Crystal & Symmetry & Case & Functional & Remark & Result \\
\hline
monoclinic Sr2Pd2CuGe3 & Pm, monoclinic & - & r2SCAN+D3(BJ) & - & density of states within about 0.4 eV of the Fermi energy 0.499 states/eV per atom \\
cubic Laves phase PuPt2 & - & point defect Co_Pt, 1 in 16 & BEEF-vdW & doubtful & density of states within about 0.4 eV of the Fermi energy 2.194 states/eV per atom; spin polarization near the Fermi level 78.20 %; total spin moment ms of the cell 40.93 μ_B; highest spin magnetic moment among all atomic sites 5.307 μ_B \\
Nb7Pt & R-3m & - & HSE & - & density of states within about 0.4 eV of the Fermi energy 0.606 states/eV per atom \\
orthorhombic CuSbSnS4 & Imma, orthorhombic & point defect Hg_Sb, 1 in 4 & LDA & - & density of states within about 0.4 eV of the Fermi energy 0.280 states/eV per atom \\
parkerite-type Rh3Bi2Se2 & - & point defect P_Se, 25% P & optB86b-vdW & - & density of states within about 0.4 eV of the Fermi energy 0.496 states/eV per atom \\
1T-ZrTe2 & - & point defect Sn_Zr, 1 in 9 & LDA & - & density of states within about 0.4 eV of the Fermi energy 0.385 states/eV per atom \\
NiAs-type IrSn & - & Ir-site Bi, Bi doping level: 16.7% & HISS & - & density of states within about 0.4 eV of the Fermi energy 0.339 states/eV per atom \\
monoclinic Au2AgZn4 & C2/m, monoclinic & - & GGA-PBEsol & - & density of states within about 0.4 eV of the Fermi energy 0.251 states/eV per atom \\
PuGe3 & Pm-3m & Si substituting for Ge, 4.17% Si & r²SCAN & not the ground state & density of states within about 0.4 eV of the Fermi energy 0.878 states/eV per atom; spin polarization near the Fermi level 42.70 %; total spin moment ms of the cell 39.45 μ_B; highest spin magnetic moment among all atomic sites 4.901 μ_B \\
LaPdSi & I41md & - & PBEsol+U & - & density of states within about 0.4 eV of the Fermi energy 0.670 states/eV per atom \\
tetragonal Ca2Zn3Ga4Sn & P-4m2, tetragonal & point defect Vac_Zn⁰ (5-fold site), 30-atom cell & GGA-PBEsol & - & density of states within about 0.4 eV of the Fermi energy 0.313 states/eV per atom \\
orthorhombic MnPd4Zn3 & Pmmm, orthorhombic & - & HSE & - & density of states within about 0.4 eV of the Fermi energy 0.196 states/eV per atom; spin polarization near the Fermi level -7.90 %; Hill shear modulus 60.31 GPa; Young's modulus (Voigt–Reuss–Hill average) 158.0 GPa; highest spin magnetic moment among all atomic sites 4.478 μ_B; Hill-averaged Poisson ratio 0.310 \\
orthorhombic Sc5Ga2Te & Fmmm, orthorhombic & point defect Vac_Sc⁰ (12-fold site), 32-atom cell & r2SCAN+SOC & - & density of states within about 0.4 eV of the Fermi energy 1.054 states/eV per atom \\
D024 TiPt3 & - & point defect Cd_Pt (site 2 of 2), 8.33% Cd & HSE & - & density of states within about 0.4 eV of the Fermi energy 0.373 states/eV per atom \\
tetragonal Sr2Pt4PdGa3 & P-4m2, tetragonal & - & r2SCAN+SOC & - & density of states within about 0.4 eV of the Fermi energy 0.415 states/eV per atom \\
hexagonal Mg15Sb & P-6m2, hexagonal & - & HSE & - & density of states within about 0.4 eV of the Fermi energy 0.342 states/eV per atom \\